r2SCAN meta-GGA gives Mo6B3C (Amm2) a DOS near E_F (about ±0.2 eV) of 0.476 states/eV per atom.
LAK predicts that tetragonal La-Ru-Zn compound La3RuZn2 (#123) has a DOS near E_F (about ±0.2 eV) of 0.935 states/eV per atom.
BEEF-vdW predicts that tetragonal Ta-Pd compound Ta3Pd2 (#139) (on the lattice of V3Pd2) has a DOS near E_F (about ±0.2 eV) of 0.613 states/eV per atom.
DFT (PBEsol) predicts that tetragonal titanium nickel phosphide (TiNi2P2) (#139) (on the lattice of ScNi2P2) has a DOS near E_F (about ±0.2 eV) of 0.448 states/eV per atom, an isotropically averaged Drude plasma energy of 3.020 eV, an unscreened plasma energy in the basal plane of 3.213 eV, a Drude ħω_p (c-axis component) of 2.592 eV, a ρ_0λ averaged over transport directions of 19.38 10⁻¹⁶ Ω m² and a (ρλ)_ab of 16.98 10⁻¹⁶ Ω m².
rVV10 gives trigonal copper gallium sulfide (Cu2Ga2S5) (#164) a DOS near E_F (about ±0.2 eV) of 0.490 states/eV per atom, a Voigt–Reuss–Hill shear modulus of 20.10 GPa, a polycrystalline Young's modulus (Hill) of 53.06 GPa, a c11 of 105.9 GPa, a c12 of 46.67 GPa and a c13 of 21.92 GPa.
DFT (PBEsol) gives tetragonal W-Hg compound W8Hg (#139) (+3.6% uniaxial strain along [001]) a DOS near E_F (about ±0.2 eV) of 0.775 states/eV per atom, a strain energy of 19.02 meV/atom and a uniaxial stress σ (positive in tension) of 10.29 GPa.
rSCAN predicts that VHfCN (I41md) has a DOS near E_F (about ±0.2 eV) of 0.523 states/eV per atom.
DFT (PBEsol) predicts that hexagonal Zr-Nb-Al compound ZrNbAl (#194) has a DOS near E_F (about ±0.2 eV) of 0.449 states/eV per atom, a Voigt–Reuss–Hill shear modulus of 67.96 GPa, a polycrystalline Young's modulus (Hill) of 175.1 GPa, a c11 of 236.5 GPa, a c12 of 119.2 GPa and a c13 of 52.52 GPa.
DFT (PBEsol) predicts that hexagonal calcium gold germanide (CaAuGe) (#187) (on the lattice of BaAuGe) has a DOS near E_F (about ±0.2 eV) of 0.488 states/eV per atom and an average Fermi velocity of 6.286 10⁵ m/s.
DFT (PBEsol) predicts that rhombohedral perovskite LaCuO3 (-2.4% uniaxial strain along [0001]) has a DOS near E_F (about ±0.2 eV) of 0.272 states/eV per atom, a strain energy of 4.143 meV/atom and a uniaxial stress σ (positive in tension) of -4.950 GPa.
r2SCAN meta-GGA predicts that tetragonal silver palladium germanide (Ag4Pd4Ge) (#139) (on the lattice of Cu4Ag4Ge) (remark: doubtful) has a DOS near E_F (about ±0.2 eV) of 0.374 states/eV per atom.
r2SCAN meta-GGA gives CuAl (Pnma) (remark: doubtful) a DOS near E_F (about ±0.2 eV) of 0.267 states/eV per atom.
HSE06 hybrid DFT gives orthorhombic dicobalt nitride (#58) (+2.4% biaxial strain in the (001) plane, other dimensions held) a DOS near E_F (about ±0.2 eV) of 0.442 states/eV per atom, a strain energy of 18.72 meV/atom and a ⟨σ_∥⟩ (tension positive) of 13.49 GPa.
r2SCAN+D3(BJ)-ATM gives orthorhombic Ge2SiC (#25) (+3% biaxial strain in the (001) plane) a DOS near E_F (about ±0.2 eV) of 0.194 states/eV per atom and an average Fermi velocity of 9.176 10⁵ m/s.
HSE06 hybrid DFT gives orthorhombic ruthenium platinum oxide (RuPtO4) (#65) (at 4 GPa) (remark: doubtful: the run may have ended in a false, metastable or unconverged electronic or spin state) a DOS near E_F (about ±0.2 eV) of 0.216 states/eV per atom.
TPSS predicts that V2MoN3 (R32) (on the lattice of Ta2MoN3) has a DOS near E_F (about ±0.2 eV) of 0.540 states/eV per atom.
DFT (PBEsol) gives Au3Cu (I4/mmm) (+1.2% biaxial strain in the (100) plane) a DOS near E_F (about ±0.2 eV) of 0.269 states/eV per atom, an average Fermi velocity of 11.25 10⁵ m/s, a strain energy of 0.214 meV/atom and a ⟨σ_∥⟩ (tension positive) of 0.327 GPa.
optPBE-vdW predicts that trigonal titanium hafnium molybdenum carbide (TiHf3Mo2C3) (#156) has a DOS near E_F (about ±0.2 eV) of 0.975 states/eV per atom.
HSE06 hybrid DFT gives hexagonal palladium nickel phosphide (PdNiP) (#189) a DOS near E_F (about ±0.2 eV) of 0.328 states/eV per atom.
vdW-DF-cx predicts that hexagonal Ba-Pt-Zn compound BaPtZn (#194) (+1% uniaxial strain along [11-20]) has a DOS near E_F (about ±0.2 eV) of 0.440 states/eV per atom.
HSE06 hybrid DFT predicts that rhombohedral Ca-Rh-Pt compound Ca2RhPt3 (#166) has a DOS near E_F (about ±0.2 eV) of 0.312 states/eV per atom.
HSE06 hybrid DFT predicts that hexagonal Nb-Ni compound NbNi2 (#191) (at 12 GPa) has a DOS near E_F (about ±0.2 eV) of 0.856 states/eV per atom and an average Fermi velocity of 4.890 10⁵ m/s.
vdW-DF-C09 predicts that Au3B2 (R-3c) has a DOS near E_F (about ±0.2 eV) of 0.259 states/eV per atom.
HSE06 hybrid DFT predicts that orthorhombic Hf4C3O (#65) has a DOS near E_F (about ±0.2 eV) of 0.183 states/eV per atom.
DFT-LDA predicts that tetragonal V-Co compound V2Co3 (#139) has a DOS near E_F (about ±0.2 eV) of 1.069 states/eV per atom, a spin polarisation of the electronic states near the Fermi level of -18.87 % and a highest spin magnetic moment among all atomic sites of 0.910 μB.
HISS gives TaW5 (Cmmm) a DOS near E_F (about ±0.2 eV) of 0.204 states/eV per atom, a Voigt–Reuss–Hill shear modulus of 160.3 GPa, a polycrystalline Young's modulus (Hill) of 413.5 GPa, a Voigt-Reuss-Hill Poisson ratio ν_VRH of 0.289, a polycrystalline P-wave velocity of 5.335 km/s and an aggregate shear-wave velocity V_S of 2.904 km/s.
DFT (PBEsol) predicts that hexagonal Sr2Si3Al (#187) (on the lattice of Sr2Ga3Al) (remark: doubtful) has a DOS near E_F (about ±0.2 eV) of 0.493 states/eV per atom.
DFT (PBEsol) gives tetragonal Zr-Ga-Cd compound ZrGaCd2 (#139) (on the lattice of ZrGaTl2) a DOS near E_F (about ±0.2 eV) of 0.856 states/eV per atom and an average Fermi velocity of 4.092 10⁵ m/s.
r2SCAN-L gives cubic Nb-Rh compound NbRh3 (#221) (+1.5% biaxial strain in the (110) plane) a DOS near E_F (about ±0.2 eV) of 0.619 states/eV per atom, an average Fermi velocity of 4.867 10⁵ m/s, a strain energy of 10.20 meV/atom and a ⟨σ_∥⟩ (tension positive) of 7.428 GPa.
DFT (PBEsol) gives rhombohedral yttrium boride (Y2B) (#166) (on the lattice of Y2C) a DOS near E_F (about ±0.2 eV) of 1.606 states/eV per atom and an average Fermi velocity of 2.027 10⁵ m/s.
r2SCAN meta-GGA predicts that monoclinic CuAgHgSnSe2Te2 (#5) (+1.6% biaxial strain in the (010) plane, other dimensions held) has a DOS near E_F (about ±0.2 eV) of 0.087 states/eV per atom, a strain energy of 4.670 meV/atom and a ⟨σ_∥⟩ (tension positive) of 1.539 GPa.
r2SCAN meta-GGA gives tetragonal Pd-Au-In compound PdAuIn2 (#123) (on the lattice of PdNiIn2) a DOS near E_F (about ±0.2 eV) of 0.235 states/eV per atom, an average Fermi velocity of 11.66 10⁵ m/s, an isotropically averaged Drude plasma energy of 8.034 eV, an unscreened plasma energy in the basal plane of 8.108 eV, a Drude ħω_p (c-axis component) of 7.882 eV and a ρ_0λ averaged over transport directions of 10.48 10⁻¹⁶ Ω m².